rev-vdW-DF2 run on (101) surface of α-cristobalite SiO₂ with 4.9 Q³ silanols/nm², band of the bend of OH bonded to Si (the highest in wavenumber of 3 such; one mode per cell) at the reacting site after the step O-SiH2I* + H2O → O-SiH2(OH)* + HI (earlier: SiH2I2 binds at O-H and loses I as HI), 1.6 nm² cell (remark: not checked against measurements; the product may have lower forms) finished: IR intensity per cell with the field normal to the surface = 2.0 km/mol